[Hf(C$_7$H$_4$O$_3$)(OH)$_2$(H$_2$O)$_3$] (solvent: water), distorted capped trigonal prismatic, singlet, ligand bound by 1 carboxyl O and 1 phenolic O; ligand, in any protonation state: salicylate
functional: ωB97M-V/SMD//B3LYP-D4 with no outer waters
intrinsic atomic orbital (IAO) charge of the Hf atom: 1.72 e
intrinsic atomic orbital charge on the salicylate ligand: -1.24 e
average H2O ligand charge (IAO): 0.18 e
⟨q$_{IAO}$⟩ of the OH ligands: -0.50 e
q$_{IAO}$(most positive H): 0.439 e